Calculated properties

Ba2YTaO6 (space group Fm-3m) by HSE06+D3 -> volume 15 Å³ per atom
β-AlF₆K₃ by PET-OMATPES (a learned potential that was trained on r2SCAN), at its own relaxed structure and not DFT's -> volume 15 Å³ per atom